Computed values

GeC (germanium carbide) [P-4m2] / SCAN+rVV10 / theoretical electronic band gap 0.00 eV
Ti3Ag3Au [Cmmm] / MS-B86bl / theoretical electronic band gap 0.00 eV